RPBE//rev-vdW-DF2 predicts that the reaction CHC* → CH* + C* on Ru(0001) precovered with 3.9 CO per nm² (slab cell with a surface area of 1.02 nm²) has an activation barrier relative to the adsorbed reactant of 1.00 eV, a reverse reaction barrier with respect to separately adsorbed products of 1.12 eV and a ΔE_TS relative to the clean surface (gas-phase reference for both) of 0.25 eV.
RPBE//rev-vdW-DF2 gives the F-transfer step from adsorbed SiF2 to the Mo(111) surface, SiF2* → SiF* + F* an activation barrier relative to the adsorbed reactant of 0.18 eV and a TS energy vs. gas-phase reactant of -2.23 eV.